First-principles data

SOGGA run on Cu2O [Pn-3m], +4.5% shear strain between [110] and [001] finished: energy relative to the unstrained cell = 0.239 meV/atom, shear stress = 0.126 GPa